harmonic transition-state theory on RPBE//rev-vdW-DF2 run on reaction IrO* → Ir* + O* on Ir(111) precovered with 7.8 O per nm², in-plane cell area 1.03 nm² (remark: may be too fast, as any rise to the separated fragments isn't counted) finished: base-10 logarithm of the forward reaction rate constant in s⁻¹ at 200 °C = -16.6, base-10 logarithm of the forward reaction rate constant in s⁻¹ at 300 °C = -11.6, base-10 logarithm of the forward reaction rate constant in s⁻¹ at 400 °C = -8.0
harmonic transition-state theory on r2SCAN+rVV10//rev-vdW-DF2 run on decomposition of chemisorbed or physisorbed PF3 to surface-bound PF2 and F on Al/Rh-terminated RhAl(110) (remark: the same calculation in rev-vdW-DF2 missed its lab check on barriers) finished: base-10 logarithm of the forward reaction rate constant in s⁻¹ at 200 °C = 1.7, base-10 logarithm of the forward reaction rate constant in s⁻¹ at 300 °C = 3.8, base-10 logarithm of the forward reaction rate constant in s⁻¹ at 400 °C = 5.2, common logarithm of the rate constant of the back reaction in s⁻¹ per site, at 300 °C and unit coverages = 1.9, log10 γ at 300 °C, γ = reaction probability per gas-surface collision = 0.0
harmonic transition-state theory on RPBE//rev-vdW-DF2 run on breakdown of CCC(C)CCHC(C)O already adsorbed on ruthenium (10-11) into CCC(C)CCHCO* and adsorbed C finished: base-10 logarithm of the forward reaction rate constant in s⁻¹ at 200 °C = 3.7, base-10 logarithm of the forward reaction rate constant in s⁻¹ at 300 °C = 5.4, base-10 logarithm of the forward reaction rate constant in s⁻¹ at 400 °C = 6.6, common logarithm of the rate constant of the back reaction in s⁻¹ per site, at 300 °C and unit coverages = 4.0
harmonic transition-state theory on rev-vdW-DF2 run on reaction Al(acac)Cl2* → Al(acac)Cl* + Cl* on Al-terminated θ-CuAl2(001), acac: acetylacetonate (remark: this method missed its lab check on barriers; an adsorbate has partly split) finished: base-10 logarithm of the forward reaction rate constant in s⁻¹ at 200 °C = 9.7, base-10 logarithm of the forward reaction rate constant in s⁻¹ at 300 °C = 10.2, base-10 logarithm of the forward reaction rate constant in s⁻¹ at 400 °C = 10.6
harmonic transition-state theory on r2SCAN+rVV10//rev-vdW-DF2 run on H2O* → OH* + H* on Mo(110) (remark: the same calculation in rev-vdW-DF2 missed its lab check on barriers) finished: base-10 logarithm of the forward reaction rate constant in s⁻¹ at 200 °C = 9.9, base-10 logarithm of the forward reaction rate constant in s⁻¹ at 300 °C = 10.3, base-10 logarithm of the forward reaction rate constant in s⁻¹ at 400 °C = 10.5, common logarithm of the rate constant of the back reaction in s⁻¹ per site, at 300 °C and unit coverages = -3.1, log10 γ at 300 °C, γ = reaction probability per gas-surface collision = 0.0
harmonic transition-state theory on rev-vdW-DF2 run on Al(CH3)F2* → Al(CH3)F* + F* on W(110) (remark: this method missed its lab check on barriers) finished: base-10 logarithm of the forward reaction rate constant in s⁻¹ at 200 °C = 6.6, base-10 logarithm of the forward reaction rate constant in s⁻¹ at 300 °C = 7.7, base-10 logarithm of the forward reaction rate constant in s⁻¹ at 400 °C = 8.5, common logarithm of the rate constant of the back reaction in s⁻¹ per site, at 300 °C and unit coverages = 11.3, log10 γ at 300 °C, γ = reaction probability per gas-surface collision = 0.0
harmonic transition-state theory on rev-vdW-DF2 run on decomposition of chemisorbed or physisorbed Ti(NH)Cl4 to surface-bound Ti(NH)Cl3 and Cl on N/Ti-terminated TiN(100) (remark: this method missed its lab check on barriers) finished: base-10 logarithm of the forward reaction rate constant in s⁻¹ at 200 °C = 7.4, base-10 logarithm of the forward reaction rate constant in s⁻¹ at 300 °C = 8.4, base-10 logarithm of the forward reaction rate constant in s⁻¹ at 400 °C = 9.0, common logarithm of the rate constant of the back reaction in s⁻¹ per site, at 300 °C and unit coverages = 1.8
harmonic transition-state theory on RPBE//rev-vdW-DF2 run on CF3CO* → CF2CO* + F* on Rh(211) finished: base-10 logarithm of the forward reaction rate constant in s⁻¹ at 200 °C = -1.0, base-10 logarithm of the forward reaction rate constant in s⁻¹ at 300 °C = 1.3, base-10 logarithm of the forward reaction rate constant in s⁻¹ at 400 °C = 3.0, common logarithm of the rate constant of the back reaction in s⁻¹ per site, at 300 °C and unit coverages = -1.4
harmonic transition-state theory on rev-vdW-DF2 run on CoCl2 + H → CoCl + HCl reaction with all species adsorbed on Co/Si-terminated CoSi(100) (remark: this method missed its lab check on barriers) finished: log10 of the forward rate constant in s⁻¹ at 200 °C, per site at unit coverages = -3.6, log10 of the forward rate constant in s⁻¹ at 300 °C, per site at unit coverages = -0.5, log10 of the forward rate constant in s⁻¹ at 400 °C, per site at unit coverages = 1.7, common logarithm of the rate constant of the back reaction in s⁻¹ per site, at 300 °C and unit coverages = 10.5
harmonic transition-state theory on rev-vdW-DF2 run on the reaction Al(CH3CH(CH2)CH3)2(acac)* → Al(CH3CH(CH2)CH3)2* + acac* on Al/Co-terminated CoAl(110), acac: acetylacetonate (remark: this method missed its lab check on barriers; the program warned about an electronic state; DFT didn't follow the whole path) finished: base-10 logarithm of the forward reaction rate constant in s⁻¹ at 200 °C = 3.4, base-10 logarithm of the forward reaction rate constant in s⁻¹ at 300 °C = 5.1, base-10 logarithm of the forward reaction rate constant in s⁻¹ at 400 °C = 6.2, common logarithm of the rate constant of the back reaction in s⁻¹ per site, at 300 °C and unit coverages = 4.9, log10 γ at 300 °C, γ = reaction probability per gas-surface collision = 0.0
harmonic transition-state theory on optB88-vdW//rev-vdW-DF2 run on surface decomposition of SiF3* to SiF2* + F* on the Si termination of Mo5Si3(110) (remark: the same calculation in rev-vdW-DF2 missed its lab check on barriers) finished: base-10 logarithm of the forward reaction rate constant in s⁻¹ at 200 °C = 6.3, base-10 logarithm of the forward reaction rate constant in s⁻¹ at 300 °C = 7.5, base-10 logarithm of the forward reaction rate constant in s⁻¹ at 400 °C = 8.3, common logarithm of the rate constant of the back reaction in s⁻¹ per site, at 300 °C and unit coverages = 9.2
harmonic transition-state theory on optB88-vdW//rev-vdW-DF2 run on the reaction Al(N(CH3)2)I2* → Al(N(CH3)2)I* + I* on Al-terminated γ-TiAl(110) (remark: the same calculation in rev-vdW-DF2 missed its lab check on barriers) finished: base-10 logarithm of the forward reaction rate constant in s⁻¹ at 200 °C = 11.9, base-10 logarithm of the forward reaction rate constant in s⁻¹ at 300 °C = 12.0, base-10 logarithm of the forward reaction rate constant in s⁻¹ at 400 °C = 12.1, common logarithm of the rate constant of the back reaction in s⁻¹ per site, at 300 °C and unit coverages = 11.5, log10 γ at 300 °C, γ = reaction probability per gas-surface collision = 0.0
harmonic transition-state theory on RPBE//rev-vdW-DF2 run on the reaction MoF* → Mo* + F* on Si-terminated hexagonal MoSi2(10-11) (remark: the saddle has no imaginary mode on a rigid slab; an earlier saddle may be higher) finished: base-10 logarithm of the forward reaction rate constant in s⁻¹ at 200 °C = 0.9, base-10 logarithm of the forward reaction rate constant in s⁻¹ at 300 °C = 2.9, base-10 logarithm of the forward reaction rate constant in s⁻¹ at 400 °C = 4.3, common logarithm of the rate constant of the back reaction in s⁻¹ per site, at 300 °C and unit coverages = 9.5
harmonic transition-state theory on rev-vdW-DF2 run on the reaction Co(CO)2(NO)* → Co(CO)(NO)* + CO* on Co(0001) (remark: this method missed its lab check on barriers) finished: base-10 logarithm of the forward reaction rate constant in s⁻¹ at 200 °C = 9.3, base-10 logarithm of the forward reaction rate constant in s⁻¹ at 300 °C = 9.6, base-10 logarithm of the forward reaction rate constant in s⁻¹ at 400 °C = 9.9
harmonic transition-state theory on rev-vdW-DF2 run on SiF2I* → SiF2* + I* on C49 TiSi2(021) (Si-terminated, a < c < b setting) (remark: this method missed its lab check on barriers; a pose with a barely broken bond is lower; the surface itself rearranges; an earlier saddle may be higher) finished: base-10 logarithm of the forward reaction rate constant in s⁻¹ at 200 °C = 12.3, base-10 logarithm of the forward reaction rate constant in s⁻¹ at 300 °C = 12.3, base-10 logarithm of the forward reaction rate constant in s⁻¹ at 400 °C = 12.3
harmonic transition-state theory on r2SCAN+rVV10//rev-vdW-DF2 run on surface decomposition of NH2* to NH* + H* on the Si termination of NbSi2(10-12) (remark: the same calculation in rev-vdW-DF2 missed its lab check on barriers; the surface itself rearranges) finished: base-10 logarithm of the forward reaction rate constant in s⁻¹ at 200 °C = -0.7, base-10 logarithm of the forward reaction rate constant in s⁻¹ at 300 °C = 1.7, base-10 logarithm of the forward reaction rate constant in s⁻¹ at 400 °C = 3.4, common logarithm of the rate constant of the back reaction in s⁻¹ per site, at 300 °C and unit coverages = -0.8
harmonic transition-state theory on rev-vdW-DF2 run on the reaction SiHN(C(CH3)(NCH(CH3)2))(CH(CH3)2)* → iPr-amd* + SiH* on Ni/Si-terminated NiSi(010) (axes b < a < c), iPr-amd: N,N'-diisopropylacetamidinate (remark: this method missed its lab check on barriers) finished: base-10 logarithm of the forward reaction rate constant in s⁻¹ at 200 °C = 11.2, base-10 logarithm of the forward reaction rate constant in s⁻¹ at 300 °C = 11.5, base-10 logarithm of the forward reaction rate constant in s⁻¹ at 400 °C = 11.8, common logarithm of the rate constant of the back reaction in s⁻¹ per site, at 300 °C and unit coverages = 5.1
harmonic transition-state theory on r2SCAN+rVV10//rev-vdW-DF2 run on the reaction SiHF* → SiF* + H* on Si-terminated MnP-type RhSi(011) (axes b < a < c) (remark: the same calculation in rev-vdW-DF2 missed its lab check on barriers) finished: base-10 logarithm of the forward reaction rate constant in s⁻¹ at 200 °C = 8.0, base-10 logarithm of the forward reaction rate constant in s⁻¹ at 300 °C = 8.8, base-10 logarithm of the forward reaction rate constant in s⁻¹ at 400 °C = 9.3, common logarithm of the rate constant of the back reaction in s⁻¹ per site, at 300 °C and unit coverages = 9.5
harmonic transition-state theory on RPBE//rev-vdW-DF2 run on Mo(NH2)F6* → Mo(NH)F6* + H* on the Mo/N-terminated β-Mo2N(001) surface finished: base-10 logarithm of the forward reaction rate constant in s⁻¹ at 200 °C = 0.9, base-10 logarithm of the forward reaction rate constant in s⁻¹ at 300 °C = 3.0, base-10 logarithm of the forward reaction rate constant in s⁻¹ at 400 °C = 4.5, common logarithm of the rate constant of the back reaction in s⁻¹ per site, at 300 °C and unit coverages = 4.8
harmonic transition-state theory on optB88-vdW//rev-vdW-DF2 run on *CH3C(O)N + *O → *CH2C(O)N + *OH on Cu(111) (remark: the same calculation in rev-vdW-DF2 missed its lab check on barriers) finished: log10 of the forward rate constant in s⁻¹ at 200 °C, per site at unit coverages = 1.3, log10 of the forward rate constant in s⁻¹ at 300 °C, per site at unit coverages = 3.1, log10 of the forward rate constant in s⁻¹ at 400 °C, per site at unit coverages = 4.5, common logarithm of the rate constant of the back reaction in s⁻¹ per site, at 300 °C and unit coverages = 10.4
harmonic transition-state theory on optB88-vdW//rev-vdW-DF2 run on surface reaction CH3NH2_ads → CH3_ads + NH2_ads at the Al/Ir-terminated (110) surface of IrAl (remark: the same calculation in rev-vdW-DF2 missed its lab check on barriers) finished: base-10 logarithm of the forward reaction rate constant in s⁻¹ at 200 °C = -6.3, base-10 logarithm of the forward reaction rate constant in s⁻¹ at 300 °C = -2.7, base-10 logarithm of the forward reaction rate constant in s⁻¹ at 400 °C = -0.1, common logarithm of the rate constant of the back reaction in s⁻¹ per site, at 300 °C and unit coverages = -4.6, log10 γ at 300 °C, γ = reaction probability per gas-surface collision = -10.6